Computed values

Crystal, Case, Method, Remark, Result
CrO2(110) (P42/mnm)/SiC2N4(100) (Pn-3m) Schottky contact, -, r2SCAN+rVV10 with HSE06 band edges, this method failed a lab check: a barrier's change between two metals on one substrate, electron barrier height 4.77 eV; hole barrier height 0.80 eV
amorphous Al0.9Ta0.1O1.6 on InGaSb2, -, r2SCAN with hybrid band edges, a learned potential made the glass; this method failed its lab check, band offset CBM(Al0.9Ta0.1O1.6) − CBM(InGaSb2) 3.207 eV; band offset VBM(InGaSb2) − VBM(Al0.9Ta0.1O1.6) 3.828 eV
"Pt2Si contact to Si(110), with Be segregation", -, r2SCAN with HSE06 band edges, this method failed its lab check, electron barrier height 0.78 eV; hole barrier height 0.34 eV
AlLuO3 on a SiGe substrate, -, r2SCAN with hybrid band edges, a learned potential made the glass; this method failed its lab check, band offset CBM(AlLuO3) − CBM(SiGe) 2.439 eV; band offset VBM(SiGe) − VBM(AlLuO3) 3.077 eV
LuIr2(110) (Fd-3m)/AlN(11-20) (P63mc) Schottky contact, -, r2SCAN+rVV10 with HSE06 band edges, this method failed a lab check: a barrier's change between two metals on one substrate, electron barrier height 2.82 eV; hole barrier height 2.82 eV
As_Si substitutional impurity at the Er3Si5(11-21)∥Si(001) interface, 1.69·10¹⁴ at./cm², DFT-HSE06, a lone dopant may differ; an idealized interface; the same calculation in r2SCAN failed its lab check, ΦBn 0.71 eV; ΦBp 0.44 eV
RuAl(100) (Pm-3m)/BaNiO3(11-20) (P63/mmc) Schottky contact, -, r2SCAN+rVV10 with HSE06 band edges, this method failed a lab check: a barrier's change between two metals on one substrate, electron barrier height 0.38 eV; hole barrier height 2.82 eV
ErAu contact to Si(001), -, r2SCAN with HSE06 band edges, this method failed its lab check; 4f levels left out, electron barrier height 0.11 eV; hole barrier height 1.01 eV